Computed values

Y5ScN6 (C2/m)
functional: r²SCAN
electronic part of the relative permittivity at the r²SCAN level: 9.83

Li2HgSnTe4 (I-42m)
functional: HSE06
computed band-gap energy: 1.27 eV

(0001) rhombohedral Zr3ON surface (R-3)
functional: r²SCAN
workfunction: 4.15 eV

monoclinic Cs2TeO2F4 (C2/m)
functional: G₀W₀@r2SCAN
computed fundamental band gap from G₀W₀: 6.93 eV

orthorhombic Zr3RuO (zirconium ruthenium oxide) (Cmcm), (010) surface plane
functional: r²SCAN
surface energy σ: 1.43 J/m²

trigonal Ce2CuGa3 intermetallic (P3m1)
functional: r²SCAN
remark: the magnetic order is undecided
largest atom-resolved magnetic moment: 0.99 Bohr magnetons
Js: 0.00 T
magnitude of the spin polarization at the Fermi level: 0.00 %
E(lowest non-FM order) − E(FM): -3 meV per magnetic atom

MgCdTe2 (Pmn21)
functional: r2SCAN+rVV10
magnetic moment: 0.00 μB/atom

In2AlSb3 (I-4m2), interstitial Se
functional: the study of a defect (r2SCAN+rVV10, against HSE06's band edges)
defect formation energy at mid-gap under the most favorable growth conditions: 1.99 eV
midgap interstitial formation energy E_form relative to the elemental phase: 0.66 eV

(101) triclinic Te17Se12 surface (P1)
functional: r2SCAN+rVV10
remark: may be polar
surface energy σ: 0.27 J/m²

rhombohedral BiSbTe3 (R3m)
functional: HSE06
computed band-gap energy: 0.64 eV

hexagonal HfCrGe (hafnium chromium germanide) (P-62m)
functional: r²SCAN
shear modulus: 94 GPa
elastic modulus: 229 GPa

(112) tetragonal Cd2TeSe surface (P-4m2), atoms: as cut
functional: HSE06, as a correction to r2SCAN+rVV10
ionisation potential at the HSE06 level: 5.30 eV
E_vac − EC (HSE06): 3.88 eV

tetragonal Fe3Co4Ge (iron cobalt germanide) (P4/nmm)
functional: r²SCAN
ΔHf: -0.21 eV/atom

monoclinic Hf4ON (P2/m)
functional: r2SCAN+rVV10
ΔHf: -1.68 eV/atom

monoclinic MgSb4Se7 (C2/m)
functional: r2SCAN+rVV10
ΔHf: -0.47 eV/atom

rhombohedral Sr4SnO6 (strontium tin oxide) (R-3c)
functional: DD-r2SCANH with spin-orbit coupling
difference between the lowest direct and fundamental band gaps (E_dir − Eg) in DD-r2SCANH: 0.04 eV

HgMoO4 (C2/c)
functional: HSE06
computed band-gap energy: 3.57 eV

cubic Y12Co6Ag intermetallic (Im-3), (110) surface plane
functional: r²SCAN
remark: on (110), C next to Y, H to Co and Y
CH4 dissociation barrier relative to the adsorbed molecule at the r2SCAN level: 0.68 eV
activation barrier Ea for dissociative adsorption of CH4(g) calculated with the r2SCAN functional: 0.453 eV
dissociative chemisorption energy of CH4 with fragments on neighbouring sites at the r²SCAN level: -0.72 eV
transition-state (TS) energy for CH4 splitting at the r2SCAN level: 0.45 eV

CaTeO3 (Pca21)
functional: r2SCAN+rVV10
magnetic moment: 0.00 μB/atom

1T-MoS2
functional: r2SCAN+D4
D_calc: 4.93 g/cc
formation energy with respect to competing phases: 294 meV atom⁻¹
density of states at the Fermi energy: 0.36 per eV per atom
measured: MoS2 (molybdenite, P63/mmc): density = 5.06 g/cm³

orthorhombic La2Ga4O9 (lanthanum gallium oxide) (Pbam)
functional: r²SCAN
B0: 119 GPa

PtCu6 (R-3), (0001) surface
functional: the study of adsorption in HSE06 (starting from r2SCAN's structures)
HSE06 adsorption energy of H: -0.445 eV
CO adsorption energy (HSE06): -1.53 eV
HSE06 adsorption energy difference E_ads(H) − E_ads(CO): 1.09 eV

tetragonal Sm2BeGa2O7 (samarium beryllium gallium oxide) (P-421m), (110) surface plane
functional: r²SCAN
surface energy σ: 1.47 J/m²

orthorhombic CaB2C6 (Amm2)
functional: HSE06
computed band-gap energy: 0.94 eV